{"formula": "Sc8C4N", "sg": "R-3m", "case": "O substituting for N, 1 in 4", "xc": "HLE17", "remark": "doubtful: the average over energy may be far from the value at the Fermi level itself, and can even change the other way", "density of states N(E) averaged over approximately E_F ± 0.4 eV [states/eV per atom]": 0.603}
{"formula": "IrSb", "sg": "P63/mmc", "case": "(11-20) surface, 8.0 Å film", "xc": "r2SCAN+SOC", "remark": "doubtful: it includes the strain energy of another functional's geometry", "specific surface energy [J/m^2]": 1.10}
{"formula": "monoclinic Cu2GaAlS2Se2", "sg": "#5", "case": "Pd substituting for Cu (site 2 of 2), substitution level 1/10", "xc": "DFT-r2SCAN", "total spin magnetic moment of the cell [μB]": 1, "largest atomic spin magnetic moment [μB]": 0.445}
{"formula": "Rh3CoNi12", "sg": "P4/mmm", "case": "Pt substituting for Ni (site 2 of 5), 8.33% Pt", "xc": "HISS", "density of states N(E) averaged over approximately E_F ± 0.4 eV [states/eV per atom]": 0.312, "spin polarization near E_F [%]": -30.24, "total spin magnetic moment of the cell [μB]": 16.16, "largest atomic spin magnetic moment [μB]": 1.996}
{"formula": "monoclinic LaCu3P2 (100)", "sg": "#12", "case": "13.2 Å thick", "xc": "DFT-HSE06", "remark": "doubtful: it includes the strain energy of another functional's geometry", "specific surface energy [J/m^2]": 1.50}
{"formula": "monoclinic FeF2 (110)", "sg": "#12", "case": "6.5 Å thick", "xc": "WC", "remark": "not the ground state; doubtful: it includes the strain energy of another functional's geometry", "specific surface energy [J/m^2]": 0.48}
{"formula": "tetragonal V4Ni5", "sg": "#139", "case": "Cu substituting for Ni (next to 8 Ni and 4 V), substitution level 1/15", "xc": "HISS", "density of states N(E) averaged over approximately E_F ± 0.4 eV [states/eV per atom]": 0.569}
{"formula": "WGe2", "sg": "Pnma", "case": "(100) surface, 12.7 Å film", "xc": "DFT-r2SCAN", "specific surface energy [J/m^2]": 1.95}
{"formula": "SrPt2Ge", "sg": "P63/mmc", "case": "(10-10) surface, 11.3 Å film", "xc": "WC", "remark": "doubtful: it includes the strain energy of another functional's geometry", "specific surface energy [J/m^2]": 1.57}
{"formula": "tetragonal Ti5RhPd4", "sg": "#123", "case": "W substituting for Ti (site 3 of 3), substitution level 1/20", "xc": "DFT-PBEsol", "density of states N(E) averaged over approximately E_F ± 0.4 eV [states/eV per atom]": 1.107}
{"formula": "tetragonal SrMnNiGe2", "sg": "#119", "xc": "DFT-r2SCAN", "mean atomic volume [Å3/atom]": 18.8}
{"formula": "trigonal Sr2YS3 (11-20)", "sg": "#164", "case": "8.1 Å thick", "xc": "optB88-vdW", "density of states N(E) averaged over approximately E_F ± 0.2 eV [states/eV per atom]": 0.439}